Computed values

When a shorted capacitor of tetragonal (P42/nmc) ZrO2 (100) between O-ended IrO2(100) electrodes (8 cation planes thick, clamped to the polar phase's lattice, pseudocubic indices, fourfold axis in the plane along the polar phase's long axis, rutile IrO2 strained to fit the film, single domain) is calculated with TASK on r2SCAN+rVV10 geometries (remark: not checked against measurements), the magnitude of E⊥ in the film is 0.0 MV/cm.

When the dissociation of adsorbed RuH2(PF3)4 into adsorbed RuH(PF3)4 and H on the Al/Ru-terminated RuAl(110) surface is calculated with rev-vdW-DF2 (remark: an earlier saddle may be higher; further bonds break past the saddle), the Ru-H bond length in the transition state (breaking bond) is 1.89 Å, the abs(ν_imag) at the TS, rigid slab is 315 cm-1, the q_ads(TS), net Bader charge is -0.50 e and the ZPE difference between transition state and initial state is -0.02 eV.

We ran r2SCAN on r2SCAN+rVV10 geometries on a surface Hf atom (bonded to 7 O and F; 5.5 Å below the adsorbate-free surface's top heavy atom) beside intact adsorbed AlMe3 on fluorinated (-111) surface of monoclinic HfO2 with 18.3 F atoms per nm² (coverage 0.76 per nm²) (remark: the surface is metastable, as it has a lower form; partly dissociated, with a bond stretched by over 18%; at best metastable, as a reacted form is lower; a bond of the surface opens) and found that its Bader charge on Hf in the ground state is 2.67 e and its Bader charge on Hf in the core-hole state, including the charge of the hole is 2.82 e.

We ran RPBE//r2SCAN+rVV10 on the reaction O-InMe2* + MeOH → O-InMe(OMe)* + CH4 (co-reactant's ligand exchange; following O-H* + InMe3 → O-InMe2* + CH4; the grafted In is bonded to one O and one OH of the surface) on α-cristobalite SiO2(101) surface with 4.9 single silanol groups/nm² (1.63 nm² cell) (remark: r2SCAN+rVV10 missed its lab check on barriers) and found that its activation energy Ea measured from the adsorbed state is 1.23 eV, its TS energy relative to isolated reactants is 0.87 eV and its reverse barrier from the adsorbed products is 1.63 eV.

When a Pca2_1 HfO2 (010) slab in vacuum (6 cation layers) (polar axis c, 2×1 cell, bare, doped with 1 Ti for Hf per 53 Å² cell, dopants in the second cation layer at the face with the higher vacuum level before doping) is calculated with one-shot HSE06 on r2SCAN+rVV10 orbitals and geometries (remark: not checked against measurements), the energy of solution of rutile TiO2 with formation of monoclinic HfO2 is -0.309 eV per Ti.

We ran ωB97M-V/SMD//B3LYP-D4 on the first transition state in the aqueous cleavage of the Si-Cl bond of Si(SiH3)3-Cl (a cluster model of silicon after a halogen's etch) by HF (1 further explicit water, etchant at 1 mol/L, associative path; at this point: Si-F forms and H transfer) and found that its Si-Cl WBO (bond to leaving group) is 0.53, its IAO charge on the central Si atom is 0.32 e, its net atomic charge of the leaving Cl from IAO population analysis is -0.55 e and its Wiberg index for the partially formed Si-F bond is 0.24.

We ran DD-PBE0 on HSE06 geometries on a Ga dopant on an In site complexed with a Ga dopant on an In site (Ga_In–Ga_In) in c-In2O3 (charge +1, spin 1/2, on the In site with 6 O at a mean 2.18 Å and the In site with 6 O at a mean 2.19 Å, about C1 symmetry) and found that its integrated spin density summed over all Ga sites is -0.01 electrons, its integrated spin density summed over all In sites is -0.02 electrons and its integrated spin density summed over all O sites is 1.03 electrons.

When the surface step Ti(CH3)Cl3* + H* → TiCl3* + CH4* on the Si-terminated (111) surface of C54 TiSi2 with 17.6 pre-adsorbed H per nm² (1.36 nm² cell) is calculated with rev-vdW-DF2 (remark: this method missed its lab check on clean surfaces' barriers; the layer has a lower arrangement that the search missed; the barrier may be far too high, as the path may not begin at the reactant's lowest pose; the surface itself rearranges; the layer rearranges into a higher form than its reference, and a lower one may exist; the search may have missed a lower arrangement of the layer; may include a further rebuilding of the surface), the ETS(covered) − ETS(clean), both relative to the gas phase is 0.87 eV.

We ran r2SCAN on HSE06 geometries on Ga on Zr's site next to a vacancy of O in monoclinic ZrO2 (space group P21/c) (charge +2, spin 1/2, on the O site with 3 Zr at a mean 2.09 Å, about C1 symmetry, nucleus: O with 1 Ga at 1.92 Å and 2 Zr at 2.07 to 2.20 Å, 2.57 Å from the atom with the most spin) and found that its nuclear quadrupole coupling constant of ¹⁷O is -3.26 MHz and its spin-up minus spin-down electron count in the atom's Voronoi cell is 0.093 electrons.

We ran r2SCAN+rVV10 on the etch step (*Si)Ge(OH)3 + H2O(g) + H2O(g) → *SiH + Ge(OH)4(g) + H2O(g) (H2O breaking the last Ge-Si back bond, with a second H2O as the proton's relay; once the site has reacted with 2 H2O) on (100)-oriented Si0.5Ge0.5 with a 2×1 surface whose dimer atoms each carry one H (at the Ge that starts bonded to O at 1.78, O at 1.79, O at 1.80 and Si at 2.39 Å, whose 2.39 Å bond breaks, 1.22 nm² cell) (remark: this method missed its lab check on barriers; a lower path may exist; may include the relief of strain in an etched pit; one random arrangement of the alloy) and found that its reverse barrier from the adsorbed products is 1.64 eV.

When a Zn atom (with a share of the trapped electrons; neighbours O at 1.95, 2.01 and 2.09 Å; nearest metal Ga at 2.54 Å; 1.67 Å from the defect) at an O vacancy with one H 2.1 Å away (charge -1; as H on metal; the missing O was bonded to 1 Ga and 2 Zn; the metals nearest to the vacant site are Ga at 1.4 Å, Zn at 1.7 Å, Zn at 1.7 Å, Zn at 2.9 Å and Ga at 3.2 Å) in a-Ga-Zn-O (cation ratio Ga:Zn = 1:5) is calculated with HSE06 ΔSCF on r2SCAN geometries (remark: not checked against measurements; a learned potential made the glass; metals trap two of the electrons, and in HSE06 such forms are almost never as stable as charge +1; without the cell's charged background, about 0.2 eV higher per unit of positive charge), the ΔEB(Zn 2p) with respect to the pristine-film Zn average is -0.09 eV.

When a N dopant on an O site complexed with an O vacancy (N_O–V_O) in tetragonal SnO (charge +1, atom: N with 4 Sn at 2.15 to 2.24 Å, part of the defect) is calculated with HSE06 ΔSCF on r2SCAN geometries (remark: such values missed their lab check), the ΔEB(N 1s) relative to N_O (q = -1) is 0.63 eV.